r2SCAN+rVV10 gives one H2O molecule on free-standing graphene with a divacancy whose 4 rim atoms are replaced by O (in its physisorption well) a COM distance from the sheet midplane of 2.40 Å, a lateral offset d_∥ of the centre of mass relative to the defect centre of 0.19 Å, an angle between the line from the molecule's O to the mean of its H and the normal that points away from the sheet of 131 degrees, a q_Bader(molecule) of 0.00 e, a nearest H–O distance (H in the molecule, O in the sheet) of 2.26 Å and a shortest distance from the molecule's O to the sheet's O of 3.00 Å.